DFT results

According to PBEsol on r²SCAN geometries, an extra W atom in FSG dielectric (SiOF) (7% F) (q = +3, E_F = E_g/2 above the VBM, average of the lowest-energy sites of all cells) (remark: not checked against measurements; the glass is a bond-switching model) has a dissolution energy relative to bulk W of 10.30 eV and a solution energy relative to an isolated W atom of 1.15 eV. At the optB86b-vdW on r²SCAN geometries level, interstitial Nb in ZrC (Fm-3m) (remark: not checked against measurements) shows a dissolution energy of Nb, referenced to bulk Nb of 8.52 eV. At the PBEsol on r²SCAN geometries level, a Mn substitutional on N in VN (#187) (remark: not checked against measurements) shows a Mn impurity formation energy, referenced to bulk Mn and N2 of 7.23 eV. According to r²SCAN, a Pt substitutional on N in NbN (#187) (element-rich limits at μ_i = μ_i(pure element) or where a vacancy formation energy reaches zero, other compounds neglected) (remark: not checked against measurements) has a dissolution energy of Pt from bulk Pt (Nb-rich) of 6.59 eV and a dissolution energy of Pt from bulk Pt (N-rich) of 9.24 eV. At the r²SCAN level, a Hf substitutional on Al in ScAl (#221) (remark: not checked against measurements) shows a Hf impurity formation energy, referenced to bulk Hf and bulk Al of 0.85 eV. At the r²SCAN level, an added Ag atom in a-SiN:H (H content 20 at.%) (q = +2, E_F = E_g/2 above the VBM, average of the lowest-energy sites of all cells) (remark: not checked against measurements; the glass is a bond-switching model; charge or spin leaves the guest in some cells; the glass settled further in some cells; the guest binds to a flaw of the glass in some cells) shows a dissolution energy relative to bulk Ag of 4.21 eV and a solution energy relative to an isolated Ag atom of 1.34 eV. At the optB86b-vdW on r²SCAN geometries level, a Ge substitutional on Ti in Ti2AlC (#194) (remark: not checked against measurements) shows a Ge impurity formation energy, referenced to bulk Ge and bulk Ti of 3.63 eV. According to PBEsol on r²SCAN geometries, a Sb substitutional on Ti in Ti2AlN (#194) (remark: not checked against measurements) has a Sb impurity formation energy, referenced to bulk Sb and bulk Ti of 4.14 eV. According to r²SCAN, Mo interstitial in a-Al2SiO5 (q = +2, E_F = E_g/2 above the VBM, average of the lowest-energy sites of all cells) (remark: not checked against measurements; a learned potential made the glass) has a dissolution energy relative to bulk Mo of 2.50 eV and a solution energy relative to an isolated Mo atom of -3.11 eV. According to optB86b-vdW on r²SCAN geometries, Mo on Al's site in Ru2Al3 (I4/mmm) (the lowest of the inequivalent sites, rich limits set by the pure elements or spontaneous vacancies, ignoring other compounds) (remark: not checked against measurements) has a dissolution energy of Mo from bulk Mo (Ru-rich) of 0.09 eV and a dissolution energy of Mo from bulk Mo (Al-rich) of 1.21 eV. According to RPBE on r²SCAN geometries, a Be substitutional on P in MoP (#187) (remark: not checked against measurements) has a Be impurity formation energy, referenced to bulk Be and bulk P of 1.38 eV. According to r²SCAN, Sb interstitial in a-Ta4N (relaxation started from the biggest holes in the network, averaged over sites) (remark: not checked against measurements; a learned potential made the glass; the glass settled further at some sites) has a dissolution energy relative to bulk Sb of -0.16 eV. At the r²SCAN level, an Y substitutional on Au in AuAl2 (#225) (element-rich limits at μ_i = μ_i(pure element) or where a vacancy formation energy reaches zero, other compounds neglected) (remark: not checked against measurements) shows a dissolution energy of Y from bulk Y (Au-rich) of 3.16 eV and a dissolution energy of Y from bulk Y (Al-rich) of 1.71 eV. According to r²SCAN, the F–vacancy complex in Re (#194) (F coordinated by 3 Re, vacancy formation energy included, F referenced to gas-phase F2) (remark: not checked against measurements) has a heat of solution without zero-point correction of 1.45 eV and an E_sol (with ZPE) of 1.48 eV. According to PBEsol on r²SCAN geometries, a Co substitutional on Si in NiSi2 (#225) (element-rich limits at μ_i = μ_i(pure element) or where a vacancy formation energy reaches zero, other compounds neglected) (remark: not checked against measurements) has a dissolution energy of Co from bulk Co (Ni-rich) of -0.90 eV and a dissolution energy of Co from bulk Co (Si-rich) of -0.22 eV. According to RPBE on rescaled r²SCAN geometries, interstitial S in TaN (P-62m) (most stable site, S taken from H2S with release of H2) (remark: not checked against measurements; the small cell strains the interstitial, raising its energy) has a heat of solution without zero-point correction of 4.71 eV and a dissolution energy with r2SCAN zero-point correction of 4.67 eV. According to r²SCAN, a Be substitutional on Ru in RuAl (#221) (remark: not checked against measurements) has a Be impurity formation energy, referenced to bulk Be and bulk Ru of 0.77 eV. According to r²SCAN+rVV10 on r²SCAN geometries, La interstitial in a-MgSiO3 (q = +1, E_F = E_g/2 above the VBM, average of the lowest-energy sites of all cells) (remark: not checked against measurements; a learned potential made the glass) has a dissolution energy relative to bulk La of -2.48 eV and a solution energy relative to an isolated La atom of -6.69 eV. At the PBEsol on r²SCAN geometries level, Cd on W's site in W (Im-3m) (remark: not checked against measurements) shows a dissolution energy of Cd, referenced to bulk Cd of 2.24 eV. At the r²SCAN level, a Sb substitutional on Ni in Ni2Al3 (#164) (remark: not checked against measurements; may not be converged with the cell's size) shows a Sb impurity formation energy, referenced to bulk Sb and bulk Ni of 3.54 eV. According to RPBE on r²SCAN geometries, an In substitutional on N in HfN (#225) (remark: not checked against measurements) has an In impurity formation energy, referenced to bulk In and N2 of 10.24 eV. At the r²SCAN level, an extra La atom in amorphous Ti35Al15N50 (relaxed from the largest voids, mean over sites) (remark: not checked against measurements; a learned potential made the glass; an estimate, as the glass settled further at some sites) shows a dissolution energy relative to bulk La of -0.28 eV. According to r²SCAN, Rh interstitial in a-TiSi2O6 (charge state 0, ground-state site in each structural model, averaged over models) (remark: not checked against measurements; a learned potential made the glass) has a dissolution energy relative to bulk Rh of 2.56 eV and a solution energy relative to an isolated Rh atom of -2.85 eV. At the RPBE on r²SCAN geometries level, Sn interstitial in a-MoN (relaxation started from the biggest holes in the network, averaged over sites) (remark: not checked against measurements; a learned potential made the glass) shows a dissolution energy relative to bulk Sn of 1.76 eV.